CH3C(O)2CHC(CH3)O* → CH3C(O)2CHC(CH2)O* + H* on Mo(110)
functional: RPBE//rev-vdW-DF2
forward activation barrier from the adsorbed reactant: 0.54 eV

SiHCl2* → SiCl2* + H* on Ru(0001)
functional: rev-vdW-DF2
remark: this method missed its lab check
forward activation barrier from the adsorbed reactant: 0.00 eV